With r²SCAN, we obtain for a random solid solution of (Ti0.75Cr0.25)2AlC [P63/mmc, #194] a V/N of 13.1 Å^3/atom.